Compound & Space group & Theory & Result \\
\hline
Mn3VSe4 & No. 215 & r²SCAN+U+rVV10 and HSE06 & longitudinal piezoelectric e constant maximised over direction 0.13 C/m2; highest longitudinal piezoelectric charge constant d 4.7 pC/N; largest shear component of the piezoelectric strain tensor 10.2 pC/N; abs(dh) 0.8 pC/N; maximum longitudinal piezoelectric voltage coefficient 64.1 mV m/N; largest squared electromechanical coupling coefficient for thickness vibration 0.5 % \\
Lu3SnC & Pm-3m & PBEsol + SOC & plasma frequency 3.3 eV; ⟨v_F²⟩^(1/2) 0.47 ×10⁶ m/s; Allen–Dynes logarithmically averaged phonon energy 15 meV; α²F(ω)/ω-weighted RMS phonon energy 26 meV; Eliashberg function moment 2∫ω α²F(ω) dω 160 meV²; energy below which phonons contribute 50% of the EPC constant λ 13 meV \\